Simulation summary

Within PBEsol on HSE06 geometries, Fe on Sn's site in rutile SnO2 [P42/mnm] (charge +1, spin 3/2, about D2h symmetry, nucleus: Sn with 6 O at 2.05 to 2.15 Å, 3.72 Å from the atom with the most spin, mean of 4 alike) (remark: the ground state is unsure; the isotropic part lacks core polarization) is found to have an a_iso(¹¹⁹Sn) of -3.93 MHz and an anisotropic ¹¹⁹Sn hyperfine coupling constant b (A∥ = a + 2b) of -0.72 MHz.